Task: estimate the LDA on r2SCAN+rVV10 geometries result for a metal-ferroelectric-metal stack of (111)-oriented Pca2_1 Hf0.5Zr0.5O2 and Pt(111) electrodes at zero bias (6 cation planes thick, ordered alloy, fcc Pt strained to fit the film, abrupt single-domain model, polarization counted from cubic fluorite, with Nb in place of all the outermost cations and 1/2 O added for each outermost cation at its top interface) (remark: not checked against measurements; an electrode reconstructed).
Answer: ΔE (Pup state minus P_down state) -0.07 J m⁻²

Task: estimate the RPBE on r2SCAN+rVV10 geometries result for a ferroelectric o-phase (Pca21) ZrO2 (001) layer between two grounded Ti-terminated TiN (111) contacts (8 cation planes thick, rock-salt TiN strained to fit the film, abrupt single-domain model, polarization counted from cubic fluorite, with 1/2 O removed for each outermost cation at its top interface) (remark: not checked against measurements).
Answer: ΔE (Pup state minus P_down state) 0.08 J m⁻²